First-principles data

formula & symmetry & system & functional & result & experimental value \\
\hline
ordered Sr0.5Ca0.5TiO3 & I-42m & -4.5% biaxial (001) strain at constant perpendicular cell length & rSCAN & calculated energy gap 2.93 eV & - \\
BNi4Tm & P6/mmm & - & PBE & lattice parameter along the a axis 4.929 Å; c lattice constant 6.930 Å & a = 4.96, c = 6.917 Å (298 K) \\